Calculated properties

r2SCAN meta-GGA predicts that O at an asymmetric GB (Σ75, misorientation angle 52.2°, planes (3 -4 0)/(2 -11 10)) in Mo (bcc) (lowest arrangement found, 5.37 solute atoms per nm²) (remark: not checked against measurements; a lower structure may exist) has a per-solute average segregation energy vs. the ground-state site in bulk Mo, negative if bound of -2.76 eV.